Calculated properties

| Crystal | Space group | Theory | Mean bond length at the S site for 6-fold coordination [Å] |
|---|---|---|---|
| Yb2SO | P4/mmm | DFT (PBE) | 2.625 |